Simulation summary

crystal, space group, case, method, result
ordered W1.5Mo1.5Pt, P-4m2, -, PBEsol, density of states within about 0.4 eV of the Fermi energy 0.794 states/eV per atom
Nb3Mn7FeIn, P3m1, "scandium incorporated on the niobium sublattice (next to 3 In, 12 Mn and 1 Nb), 1 of 9 replaced", r²SCAN, density of states within about 0.4 eV of the Fermi energy 1.157 states/eV per atom
SrPdSb, I41md, "lanthanum incorporated on the strontium sublattice, 1 of 10 replaced", HSE06, density of states within about 0.4 eV of the Fermi energy 0.347 states/eV per atom
L21 TiCo2Al, -, "rhodium incorporated on the cobalt sublattice, 1 of 16 replaced", r²SCAN, density of states within about 0.4 eV of the Fermi energy 0.345 states/eV per atom; net spin magnetisation per cell 8 Bohr magnetons; maximum spin magnetic moment on a single atom 0.953 Bohr magnetons